DFT results

Q: What does AM05 give for CsKLaBiSe₄ (#10)?
A: The average volume per atom is 33.4 A^3/atom.

Q: What does PBEsol give for Ga2B5N6P (R3m) (-1% biaxial strain in the (0001) plane)?
A: The average volume per atom is 8.1 A^3/atom.